crystal; case; theory; remark; result
bare RuAl(110); ordered monolayer of the sulfonic acid C8H18O3S (R-SO3H → RSO3* + ½ H2, R = octyl), 3.19 molecules per nm², 2 per cell; BEEF-vdW on rev-vdW-DF2 geometries; "this kind of calculation missed its lab check; r2SCAN+rVV10's magnetism here may be an artefact; such changes were mostly too negative"; ΔWF upon coating -2.00 eV
adsorbate-free Cu(100) surface; ordered monolayer of the thiol C11H22S (R-SH → RS* + ½ H2, R = undec-10-enyl), surface density 3.94 molecules per nm², 1 in each cell; rev-vdW-DF2; "this kind of calculation missed its lab check; without the metal adatoms that real thiolates bind; such changes were mostly too negative"; ΔWF upon coating -1.20 eV
OH-saturated 4H-SiC(0001), each outermost Si carrying one OH; ordered monolayer of the aminosilane C14H16F17NSi (O-H* + R-SiMe2(NMe2) → O-SiMe2R* + HNMe2, R = 1H,1H,2H,2H-perfluorodecyl), surface density 2.44 molecules per nm², 1 in each cell; BEEF-vdW on rev-vdW-DF2 geometries; "this kind of calculation missed its lab check; on the hexagonally stacked one of this polytype's two terraces; such changes were mostly too negative; the uncoated slab has two close forms, which differ in work function"; WF shift vs. uncoated substrate (flat-band vacuum-level step) 0.48 eV
adsorbate-free Ir(111) surface; ordered monolayer of the alkyne C8H6 (R-C≡CH → RCC* + ½ H2, R = phenyl), surface density 4.49 molecules per nm², 2 in each cell; r2SCAN+rVV10 on rev-vdW-DF2 geometries; "this kind of calculation missed its lab check; such changes were mostly too negative"; ΔWF upon coating -2.51 eV